Calculated properties

Task: estimate the mBEEF result for Zr₃Si [Pm3̄m].
Answer: electronic density of states near the Fermi level (within about 0.4 eV) 1.004 states/eV per atom

Task: estimate the MVS result for Al₆RhNiW₄ [P3̄m1].
Answer: electronic density of states near the Fermi level (within about 0.4 eV) 0.304 states/eV per atom

Q: What does HSE give for MgHg2Hf3Ti3Ag3 [Cmm2] (+1% uniaxial strain along [010])?
A: The electronic density of states near the Fermi level (within about 0.4 eV) is 0.349 states/eV per atom.

Q: What does r²SCAN give for NiRu₅Si₆ [C2/m] (-1% uniaxial deformation along [010])?
A: The electronic density of states near the Fermi level (within about 0.4 eV) is 0.415 states/eV per atom, the strain energy is 0.838 meV atom⁻¹ and the uniaxial stress (tension positive) is -2.042 GPa.